Calculated properties

Crystal, Symmetry, Case, Functional, Remark, Result
monoclinic AuInS, P21/c, p-type transport, HSE06+SOC, -, Seebeck coefficient S at T = 600 K and doping concentration 1e+18 cm⁻³ 633 uV/K; Seebeck coefficient S at T = 600 K and doping concentration 1e+19 cm⁻³ 436 uV/K; Seebeck coefficient S at T = 600 K and doping concentration 1e+20 cm⁻³ 250 uV/K; Seebeck coefficient S at T = 600 K and doping concentration 1e+21 cm⁻³ 100 uV/K
monoclinic YAsP4, P21/m, absolute temperature 600 K, DFT (r2SCAN), -, frequency below which phonons contribute 50% of κL in 100 nm grains 73 cm⁻¹; frequency below which phonons contribute 90% of κL in 100 nm grains 141 cm⁻¹
orthorhombic CaSn4Te5, Immm, -, r2SCAN+rVV10, -, specific isochoric heat capacity cv at T = 298 K 0.213 kJ/(kg K)
PtSnSe, Pca21, -, r2SCAN+SOC, "The undoped crystal's own electrons and holes change the coefficient by 10 μV/K or more up to 10¹⁹ per cm³ at 600 K and up to 10²⁰ at 900 K, and the second set's often at heavier doping and lower temperature too. Those values, of which some even have their sign reversed, hang on the gap, and on giving electrons and holes the same relaxation time. r2SCAN usually makes a gap too narrow. HSE06 gives these bands a gap of 0.67 eV", intrinsic σ/τ along the a axis at 300 K 0.00041 ×10¹⁸ per Ω m s; intrinsic σ/τ along the a axis at 600 K 0.11 ×10¹⁸ per Ω m s; intrinsic σ/τ along the a axis at 900 K 0.89 ×10¹⁸ per Ω m s; intrinsic σ/τ along b at 300 K 0.00044 ×10¹⁸ per Ω m s; intrinsic σ/τ along b at 600 K 0.12 ×10¹⁸ per Ω m s; intrinsic σ/τ along b at 900 K 1.1 ×10¹⁸ per Ω m s
orthorhombic CuPtAsS2, Cmc21, electrons as charge carriers, r2SCAN+SOC, "The undoped crystal's own electrons and holes change the coefficient by 10 μV/K or more up to 10²⁰ per cm³ at 300 K, up to 10²⁰ at 600 K and up to 10²¹ at 900 K, and the second set's often at heavier doping and lower temperature too. Those values hang on the overlap, and on giving electrons and holes the same relaxation time. r2SCAN can close a real gap. HSE06 gives these bands a gap of 0.43 eV", Seebeck coefficient S at T = 900 K and doping concentration 1e+18 cm⁻³ -42 uV/K; Seebeck coefficient S at T = 900 K and doping concentration 1e+19 cm⁻³ -46 uV/K; Seebeck coefficient S at T = 900 K and doping concentration 1e+20 cm⁻³ -75 uV/K; Seebeck coefficient S at T = 900 K and doping concentration 1e+21 cm⁻³ -128 uV/K
Y2MoSiO8, I-4, holes, r2SCAN+SOC, "The holes are so heavy that they may hop rather than move in bands, which the calculation assumes", Seebeck coefficient S at T = 600 K and doping concentration 1e+18 cm⁻³ 866 uV/K; Seebeck coefficient S at T = 600 K and doping concentration 1e+19 cm⁻³ 667 uV/K; Seebeck coefficient S at T = 600 K and doping concentration 1e+20 cm⁻³ 469 uV/K; Seebeck coefficient S at T = 600 K and doping concentration 1e+21 cm⁻³ 270 uV/K
monoclinic Lu2Ti2O7 (lutetium dititanate), C2/m, electrons as charge carriers, r2SCAN+SOC, "The electrons are so heavy that they may hop rather than move in bands, which the calculation assumes", Seebeck coefficient S at T = 900 K and doping concentration 1e+18 cm⁻³ -871 uV/K; Seebeck coefficient S at T = 900 K and doping concentration 1e+19 cm⁻³ -672 uV/K; Seebeck coefficient S at T = 900 K and doping concentration 1e+20 cm⁻³ -474 uV/K; Seebeck coefficient S at T = 900 K and doping concentration 1e+21 cm⁻³ -275 uV/K
orthorhombic Sn(AsO4)F, Pnma, electrons as charge carriers, r2SCAN+SOC, -, maximum PF/τ at 300 K 2.6 ×10¹⁰ W/(m K² s); maximum PF/τ at 600 K 7.2 ×10¹⁰ W/(m K² s); maximum PF/τ at 900 K 13 ×10¹⁰ W/(m K² s)